Calculated properties

Crystal, Case, Functional, Remark, Result
stepped Ru(10-15) with one Ru atom at a depth of 2.3 Å replaced by Ti, -, rev-vdW-DF2, this method missed its lab check on pure metals, "substitution energy (Ti taken from solid Ti, Ru returned to solid Ru) -1.59 eV; segregation energy (from the like site 3.9 Å deep, negative if this site is favored) -0.37 eV"
Mo in place of one Al atom in the top plane of the Al/Ir-terminated IrAl(110) surface, -, RPBE on rescaled rev-vdW-DF2 geometries, the same calculation in rev-vdW-DF2 missed its lab check on pure metals, "substitution energy (Mo taken from solid Mo, Al returned to solid Al) 2.24 eV; segregation energy (from the like site 4.4 Å deep, negative if this site is favored) -1.07 eV"
Si-terminated tetragonal MoSi₂(112) surface with one Si atom at 0.5 Å depth replaced by Zr, optimized geometry has Zr off its nominal site, r2SCAN+rVV10 on rescaled rev-vdW-DF2 geometries, the same calculation in rev-vdW-DF2 missed its lab check on pure metals, "substitution energy (Zr taken from solid Zr, Si returned to solid Si) -0.31 eV; segregation energy (from the like site 4.4 Å deep, negative if this site is favored) -1.68 eV"
F in place of one W atom 4.4 Å below the W(110) surface, F relaxes off the site, rev-vdW-DF2, this method missed its lab check on pure metals, "substitution energy (F taken from gaseous HF minus ½ H2, W returned to solid W) 4.61 eV"
substitutional Ga on one Si site 4.5 Å below the Si-terminated CoSi₂(111) surface, -, RPBE on rescaled rev-vdW-DF2 geometries, the same calculation in rev-vdW-DF2 missed its lab check on pure metals; the thin clean slab is slightly more stable with its upper planes slid, "substitution energy (Ga taken from gaseous GaH3 minus 3/2 H2, Si returned to solid Si) -0.48 eV; segregation energy (from the like site 6.1 Å deep, negative if this site is favored) 0.00 eV"
Zn_Ru defect 1.3 Å beneath the Al-terminated (100) surface of RuAl, -, BEEF-vdW on rescaled rev-vdW-DF2 geometries, the same calculation in rev-vdW-DF2 missed its lab check on pure metals, "substitution energy (Zn taken from solid Zn, Ru returned to solid Ru) 1.31 eV; segregation energy (from the like site 4.3 Å deep, negative if this site is favored) 0.85 eV"
one Pt atom filling a monovacancy 3.7 Å beneath the Rh(100) surface, -, RPBE on rescaled rev-vdW-DF2 geometries, the same calculation in rev-vdW-DF2 missed its lab check on pure metals, "substitution energy (Pt taken from solid Pt, Rh returned to solid Rh) -0.07 eV"
Ga_Pt defect 4.0 Å beneath the Si-terminated (011) surface of PtSi, c > a > b cell setting, RPBE on rescaled rev-vdW-DF2 geometries, the same calculation in rev-vdW-DF2 missed its lab check on pure metals, "substitution energy (Ga taken from gaseous GaH3 minus 3/2 H2, Pt returned to solid Pt) 1.38 eV"